Within DFT (r2SCAN), neutral Vac_C (next to 3 Nb and 3 Ti) in Ta2Nb2TiC5 (space group R3m) (simulation box of 40 atoms) is found to have an average outward breathing displacement of the defect's nearest neighbours of 0.084 Å and a greatest distance moved by any host atom of 0.093 Å. LaPt2PdSi2 (space group C2/m) was studied in MGGAC, where its electronic DOS in a window of about ±0.4 eV centered on the Fermi energy equals 0.453 states/eV per atom. Fe5Co4Pd (space group P4/m) was studied in DFT (r2SCAN), where its electronic DOS in a window of about ±0.2 eV centered on the Fermi energy equals 0.643 states/eV per atom, its spin polarization P close to the Fermi level equals -59.33 % and its maximum local spin moment equals 3.159 Bohr magnetons. Within MACE-MPA-0 (machine-learned potential), neutral C_i in Sr2Au4ZnGe3 (space group P-4m2) (30-atom simulation cell, with respect to the elemental phases) is found to have a formation energy E_f of 3.05 eV.